{"compound": "planar-constrained hexagonal h-ZnO with 25% of the cations replaced by Ca", "system": "wz (0001) in-plane lattice, ε_∥ = +2%, 1 SQS, Zn36Ca12O48", "method": "HSE06 on r²SCAN+rVV10 geometries", "remark": "this method missed its lab check", "calculated band gap (counting any defect levels) [eV]": 3.36}
{"compound": "rock salt AlN with Si on 2.08% of the cation sites and C on 2.08% of the anion sites", "system": "stress-free, one quasi-random Al47SiCN47 cell", "method": "r²SCAN", "remark": "the same calculation in HSE06 missed its lab check", "calculated band gap (counting any defect levels) [eV]": 4.63}
{"compound": "polar orthorhombic (Pca21) Hf0.5Zr0.5O2 with Gd on 6.25% of the cation sites, Ge on 3.12% of the cation sites and compensating vacancies on 1.56% of the O sites", "system": "stress-free, one quasi-random Zr15Hf14Gd2GeO63 cell", "method": "HSE", "remark": "not checked against measurements; 4f levels left out", "calculated band gap (counting any defect levels) [eV]": 5.24}
{"compound": "layered hexagonal (held flat) Zn0.67Mg0.33O with Hf on 4.17% of the cation sites and compensating vacancies on 4.17% of the cation sites", "system": "stress-free, one quasi-random Zn28Mg16Hf2O48 cell", "method": "HSE06 on r²SCAN+rVV10 geometries", "remark": "this method missed its lab check", "calculated band gap (counting any defect levels) [eV]": 3.28}
{"compound": "ZrO2:Mg (Pca2₁, 6.25% cation-site substitution, 3.12% of O sites vacant for charge balance)", "system": "biaxially strained (+2%) (001) film, single Zr30Mg2O62 SQS, coherent polarization reversal through the tetragonal structure", "method": "HSE06 on r²SCAN+rVV10 geometries", "remark": "the tetragonal structure is distorted", "calculated band gap (at the transition state) [eV]": 5.49}
{"compound": "polar orthorhombic (Pca21) Hf0.5Zr0.5O2 with La on 6.25% of the cation sites, compensating vacancies on 1.56% of the O sites and uncompensated vacancies on 3.12% of the O sites", "system": "stress-free, one quasi-random Hf15Zr15La2O61 cell, uniform polarization reversal with oxygen crossing the cation planes, through Pbcm", "method": "HSE06 on r²SCAN+rVV10 geometries", "calculated band gap (at the transition state) [eV]": 1.38}
{"compound": "Hf0.5Zr0.5O2 in the tetragonal P42/nmc structure with La replacing 6.25% of the cations and Cl replacing 3.12% of the anions", "system": "relaxed lattice parameters and positions (zero stress), one Hf15Zr15La2O62Cl2 SQS, no configurational averaging", "method": "r²SCAN+rVV10", "remark": "not checked against measurements; the tetragonal cell is distorted, and is tetragonal only on average", "calculated band gap (counting any defect levels) [eV]": 4.26}
{"compound": "coherent periodic TiO2/ZrO2 multilayer in the anatase structure with (001)-oriented layers", "system": "2/1 cation-plane stacking, zero stress, C2/c symmetry", "method": "HSE06 on r²SCAN+rVV10 geometries", "remark": "not checked against measurements", "calculated band gap [eV]": 3.96}
{"compound": "non-polar orthorhombic (Pbcn) Hf0.5Zr0.5O2 with Al on 6.25% of the cation sites and F on 3.12% of the anion sites", "system": "stress-free, one quasi-random Hf15Zr15Al2O62F2 cell", "method": "r²SCAN+rVV10", "remark": "not checked against measurements", "calculated band gap (counting any defect levels) [eV]": 5.02}
{"compound": "Hf0.5Zr0.5O2:Er (Pca2₁, 6.25% cation-site substitution, 1.56% of O sites vacant for charge balance)", "system": "ε_xx = ε_yy = +2% referred to the polar phase's (111) plane, this phase's own lowest-energy orientation, one SQS realization, Hf15Zr15Er2O63", "method": "r²SCAN+rVV10", "remark": "not checked against measurements; 4f levels left out", "calculated band gap (counting any defect levels) [eV]": 3.83}
{"compound": "chromium-doped GaN, rocksalt phase, doping level 4.17% of cation sites", "system": "relaxed lattice parameters and positions (zero stress), one Ga46Cr2N48 SQS, no configurational averaging", "method": "HSE06 on r²SCAN+rVV10 geometries", "remark": "this method missed its lab check", "calculated band gap (counting any defect levels) [eV]": 2.05}
{"compound": "bilayer of PtSSe (S-Pt-Se from the bottom) on PtSe2 in AbC BaC stacking", "system": "site letters run upward, cations lowercase and anions uppercase, layers constrained to equal in-plane lattice constants", "method": "r²SCAN+rVV10", "remark": "not checked against measurements", "calculated band gap [eV]": 0.83}
{"compound": "layered hexagonal (held flat) Zn0.67Mg0.33O with Zr on 4.17% of the cation sites and compensating vacancies on 4.17% of the cation sites", "system": "stress-free, one quasi-random Zn28Mg16Zr2O48 cell", "method": "HSE06 on r²SCAN+rVV10 geometries", "remark": "this method missed its lab check", "calculated band gap (counting any defect levels) [eV]": 3.29}
{"compound": "Li/P co-doped rocksalt AlN with 16.7% Li and 16.7% P on the cation sites", "system": "relaxed lattice parameters and positions (zero stress), one Al32Li8P8N48 SQS, no configurational averaging", "method": "HSE06 on r²SCAN+rVV10 geometries", "remark": "this method missed its lab check", "calculated band gap (counting any defect levels) [eV]": 3.55}
{"compound": "bilayer of GaSe-type GaInSe2 (Se-In-Ga-Se from the bottom) on SnSe2 in AbC BccB stacking", "system": "site letters run upward, cations lowercase and anions uppercase, layers constrained to equal in-plane lattice constants", "method": "HSE06 on r²SCAN+rVV10 geometries", "remark": "not checked against measurements", "calculated band gap [eV]": 1.33}
{"compound": "pair of In2S3 monolayers isostructural with α-In2Se3 and stacked as AbBcA (lower, fourfold side down) and BaCcB (upper, fourfold side up)", "system": "under -4% biaxial strain, stacking listed bottom to top, anions in uppercase", "method": "HSE06 on r²SCAN+rVV10 geometries", "remark": "not checked against measurements; a layer's own planes slip at some shifts, so it may keep its form only by symmetry", "calculated band gap [eV]": 1.95}
{"compound": "wurtzite polymorph of ZnO with S substituting for 8.33 of every 100 anions", "system": "Zn48O44S4 periodic cell, no epitaxial constraint, relaxed lattice", "method": "HSE06 on r²SCAN+rVV10 geometries", "remark": "this method missed its lab check", "calculated band gap (counting any defect levels) [eV]": 2.51}
{"compound": "perovskite-phase KTaO3", "system": "(110) film at 0% biaxial strain, space group Pm-3m", "method": "G0W0@PBEsol on r²SCAN+rVV10 geometries", "remark": "not checked against measurements", "calculated band gap [eV]": 3.80}
{"compound": "magnesium-doped Hf0.25Zr0.75O2, monoclinic P21/c polymorph, 6.25% cation-site substitution, 3.12% of O sites vacant as compensation", "system": "relaxed lattice parameters and positions (zero stress), one Zr23Hf7Mg2O62 SQS, no configurational averaging", "method": "r²SCAN+rVV10", "remark": "not checked against measurements", "calculated band gap (counting any defect levels) [eV]": 4.03}
{"compound": "zinc blende GaN co-doped with 4.17% Sr and 4.17% Ge on the cation sites", "system": "relaxed lattice parameters and positions (zero stress), one Ga44Sr2Ge2N48 SQS, no configurational averaging", "method": "GGA-PBEsol", "remark": "the same calculation in HSE06 missed its lab check", "calculated band gap (counting any defect levels) [eV]": 0.87}
{"compound": "AlN:Zn,Hf (8.33 and 8.33 cat%, respectively), layered hexagonal structure with the layers fixed flat", "system": "wz (0001) in-plane lattice, ε_∥ = -2%, 1 SQS, Al40Zn4Hf4N48", "method": "GGA-PBEsol", "remark": "the same calculation in HSE06 missed its lab check", "calculated band gap (counting any defect levels) [eV]": 2.09}
{"compound": "lithium- and titanium-codoped wurtzite AlN, with 2.08% and 4.17% of cation sites occupied, respectively", "system": "relaxed lattice parameters and positions (zero stress), one Al45Ti2LiN48 SQS, no configurational averaging", "method": "HSE06 on r²SCAN+rVV10 geometries", "remark": "this method missed its lab check", "calculated band gap (counting any defect levels) [eV]": 3.71}
{"compound": "polar orthorhombic (Pca21) ZrO2 with Ce on 12.5% of the cation sites", "system": "clamped to the polar phase's (111) plane at 0% biaxial strain, in its own lowest orientation, one quasi-random Zr28Ce4O64 cell", "method": "HSE06 on r²SCAN+rVV10 geometries", "remark": "not checked against measurements", "calculated band gap (counting any defect levels) [eV]": 3.86}
{"compound": "Ga/Y co-doped rocksalt AlN with 4.17% Ga and 4.17% Y on the cation sites", "system": "relaxed lattice parameters and positions (zero stress), one Al44Ga2Y2N48 SQS, no configurational averaging", "method": "HSE06 on r²SCAN+rVV10 geometries", "remark": "this method missed its lab check", "calculated band gap (counting any defect levels) [eV]": 5.09}